Calculated properties

tetragonal Cr₂CeSi₂C in P4/mmm | r²SCAN | Ce 5d electron count per atom (filled states) 2.5 | Ce 4f electron count per atom (filled states) 1.1 | occupied Ce 4f band center relative to the Fermi level -0.80 eV | Cr 3d electron count per atom (filled states) 5.1 | occupied Cr 3d band center relative to the Fermi level -2.62 eV | Si 3p electron count per atom (filled states) 2.7